First-principles data

MgPt₇ (Fm3̄m), Cu substituting for Pt (CuPt) (next to 12 Pt), 1 in 28 by r²SCAN+SOC -> DOS within ~0.4 eV of EF 0.911 states/eV per atom
Hf2V3Rh (R-3m) by r²SCAN-L -> DOS within ~0.4 eV of EF 0.876 states/eV per atom
BaSr₂Pd (Cmcm), Hf substituting for Sr (HfSr), 1 in 12 by HSE06 -> DOS within ~0.4 eV of EF 0.717 states/eV per atom
Be17Hf2 (R-3m) by HSE12s+SOC -> DOS within ~0.4 eV of EF 0.136 states/eV per atom